tetragonal SrGa₅Si in P4/mmm
functional: r2SCAN meta-GGA
width of the hyperbolic range of photon energy: 0.73 eV
chroma C*: 2
lightness L*: 87
redness a*: 0.00
yellowness b*: -2
least plasma energy over polarisations: 1.83 eV

Al2TeO6 in P-31m
functional: HSE06 hybrid DFT
calculated band gap: 3.60 eV

rhombohedral Cs₃Rb₆Tl₃Re₁₂Te₂₉Se in R3
functional: r2SCAN+rVV10
calculated band gap: 1.19 eV

(112̄3)-oriented rhombohedral CuSiPS surface in R3m
functional: r2SCAN+rVV10
remark: may be polar
surface energy: 1.02 J/m²